DFT results

According to r²SCAN, Ta2MoW3 [Cmmm] has an electron-phonon resistivity at 300 K of 5.9 μΩ-cm. At the GGA-PBEsol level, NaIn3P2Te2 [P-4m2] (on the lattice of NaIn3P2Se2) (remark: without LO-TO splitting) shows an ω_max(Γ) of 340 1/cm. According to GGA-PBEsol, rhombohedral Mg2Zn2SeTe3 [R3m, No. 160] has a bulk elastic modulus of 45 GPa. According to r2SCAN+D3(BJ), triclinic AlSCl [P-1, No. 2] has a V/N of 23.7 A^3/atom. At the HSE level, tetragonal SnMoHf [I4/mmm, No. 139] shows a density of states within about 0.2 eV of the Fermi energy of 0.455 states/eV per atom. At the r²SCAN level, monoclinic GaAl3Hg2Se4 [Cm, No. 8] shows a calculated E_g of 1.75 eV. According to r²SCAN, ScAl2Si2 [P-3m1] has a lattice parameter a of 4.118 angstrom, a c of 6.281 angstrom, a density ρ of 2.791 g/cm3 and an average nearest-neighbor distance of 2.542 angstrom. According to r²SCAN, ZnAlAsS [R3m] (-1.2% biaxial strain in the (0001) plane) has a V/N of 20.9 A^3/atom. At the N12 level, rhombohedral GaIn4As3Sb2 [R3m, No. 160] (at 3 GPa) (remark: without LO-TO splitting) shows an ω_max(Γ) of 231 1/cm. At the MACE-MPA-0 (machine-learned potential) level, orthorhombic V2B3 [Cmcm, No. 63] (remark: without LO-TO splitting) shows an ω_max(Γ) of 910 1/cm. According to MACE-MPA-0 (machine-learned potential), hexagonal Ga2Pd4ZrSc [P-6m2, No. 187] has a formation energy from the elements of -0.80 eV/atom. According to HSE, NbIrLi [P-62m] (on the lattice of NbIrZn) has a calculated E_g of 0.00 eV. According to r2SCAN+D3(BJ), rhombohedral TiZr3S8 [R-3m, No. 166] (at 8 GPa) has a V/N of 19.4 A^3/atom. At the GGA-PBEsol level, half-Heusler TiIrAs [F-43m] (at 2 GPa) shows a frequency of the lowest Γ-point optical mode (negative values denote imaginary frequencies) of 209.5 1/cm. At the DD-RSH-CAM level, Mg2Hg4Te3Se3 [P1] shows a calculated E_g of 1.00 eV. At the GGA-PBEsol level, tetragonal Al2VNb5 [I4/mmm, No. 139] shows a density of states within about 0.4 eV of the Fermi energy of 0.743 states/eV per atom, a G_Hill of 56.47 GPa, a VRH Young's modulus of 152.2 GPa, a maximum zone-centre vibrational frequency of the computational cell of 324.1 1/cm, a V3Al–Nb3Al mixing energy (P4/mmm endmembers as reference) of 32.63 meV per atom and a Poisson's ratio (Hill) of 0.348. At the GGA-PBEsol level, trigonal BiSrRbBr6 [P312, No. 149] shows a formation energy from the elements of -1.58 eV/atom. At the GGA-PBEsol level, tetragonal SnInCa2 [P4/mmm, No. 123] shows a bulk elastic modulus of 39 GPa. According to LDA, MgCd2ZnO4 [Pm] has a V/N of 13.5 A^3/atom. At the r²SCAN level, Nb2WCN2 [Amm2] (+3% shear strain between [010] and [001]) shows a frequency of the lowest Γ-point optical mode (negative values denote imaginary frequencies) of 158.3 1/cm. According to r2SCAN+D3(BJ), rhombohedral WSTe [R3m, No. 160] (biaxially strained by -1% in the (0001) plane) has a calculated E_g of 0.43 eV. At the HSE level, orthorhombic InMg2SbN4 [Pmn21, No. 31] shows a calculated E_g of 2.27 eV. According to SevenNet-l3i5 (machine-learned potential), K2NiBr5 [I4mm] has a G_Hill of 3.55 GPa, a VRH Young's modulus of 9.69 GPa, a C11 of 19.17 GPa, a C12 of 9.37 GPa, a C13 of 8.68 GPa and a C33 of 16.14 GPa. At the r²SCAN level, monoclinic Ag2B2SeTe3 [C2, No. 5] (biaxially strained by +1.5% in the (001) plane) shows a longest B bond length in the first coordination shell of 2.323 angstrom and a strain component in the direction normal to (001) of -1.499 %.